First-principles data

| formula | space group | system | functional | remark | result |
|---|---|---|---|---|---|
| orthorhombic Fe<sub>2</sub>Ni<sub>3</sub>Pd<sub>3</sub> | Pmmm, #47 | (001)-plane biaxial strain: -2% | PBEsol | - | largest Fe–ligand distance in the first coordination shell 2.671 Å; relative change in the (001) interplanar spacing 2.377 % |
| Fe2Sb3 | R-3c | +0.75% biaxial strain in the (0001) plane | PBEsol | doubtful | largest Fe–ligand distance in the first coordination shell 2.562 Å |
| monoclinic Co<sub>2</sub>Fe<sub>4</sub>Ti<sub>7</sub> | C2/m, #12 | under an applied pressure of 6 GPa | PBEsol | - | largest Fe–ligand distance in the first coordination shell 2.889 Å; volume strain ε<sub>V</sub> -3.352 % |
| C5FeO5 | C2/c | at 4 GPa | HSE06+D3 | - | largest Fe–ligand distance in the first coordination shell 1.785 Å; volume strain ε<sub>V</sub> -19.05 % |
| orthorhombic CoFe<sub>5</sub>MnNi | Immm, #71 | (001)-plane biaxial strain: +3% | PBEsol | - | largest Fe–ligand distance in the first coordination shell 2.445 Å; relative change in the (001) interplanar spacing -3.468 % |
| monoclinic Co<sub>2</sub>FeRuY<sub>4</sub> | Pm, #6 | (010)-plane biaxial strain: +0.75% | PBEsol | - | largest Fe–ligand distance in the first coordination shell 2.195 Å; relative change in the (010) interplanar spacing -0.689 % |
| orthorhombic CoFe<sub>6</sub>Ni | Cmmm, #65 | - | r2SCAN | - | largest Fe–ligand distance in the first coordination shell 2.488 Å |
| orthorhombic Fe<sub>4</sub>GaIr<sub>2</sub>Ru<sub>2</sub>Ti<sub>4</sub>Zn<sub>3</sub> | Fmm2, #42 | under an applied pressure of 4 GPa | r2SCAN | - | largest Fe–ligand distance in the first coordination shell 2.628 Å; volume strain ε<sub>V</sub> -2.990 % |
| monoclinic CoFe<sub>10</sub>Pd | C2/m, #12 | -1% uniaxial strain parallel to [010] | r2SCAN | - | largest Fe–ligand distance in the first coordination shell 2.946 Å; average transverse strain 0.389 % |
| MnFe5Ga4 | P4/mmm | +1.12% shear strain between [100] and [001] | PBEsol | doubtful | largest Fe–ligand distance in the first coordination shell 2.932 Å |
| FeNi5 | Cmmm | +1.5% uniaxial strain along [001] | PBEsol | - | largest Fe–ligand distance in the first coordination shell 2.476 Å; average transverse strain -0.524 % |
| orthorhombic Co<sub>2</sub>Fe<sub>6</sub>NiPt<sub>3</sub> | Amm2, #38 | (100)-plane biaxial strain: +1.5% | PBEsol | - | largest Fe–ligand distance in the first coordination shell 2.909 Å; relative change in the (100) interplanar spacing -2.010 % |
| monoclinic FeNi<sub>4</sub>Pd<sub>4</sub> | C2/m, #12 | (100)-plane biaxial strain: +1% | PBEsol | - | largest Fe–ligand distance in the first coordination shell 2.697 Å; relative change in the (100) interplanar spacing -0.756 % |
| FeSbSe | P21/c | -1.2% biaxial strain in the (001) plane | r2SCAN | - | largest Fe–ligand distance in the first coordination shell 2.808 Å; relative change in the (001) interplanar spacing 0.488 % |
| Fe5Pt4Pd | Pmmm | at 8 GPa | PBEsol | - | largest Fe–ligand distance in the first coordination shell 2.663 Å; volume strain ε<sub>V</sub> -3.178 % |
| Rh2O3(II)-type iron(III) oxide | - | +1% uniaxial strain parallel to [100] | r2SCAN | - | largest Fe–ligand distance in the first coordination shell 2.185 Å; average transverse strain -0.310 % |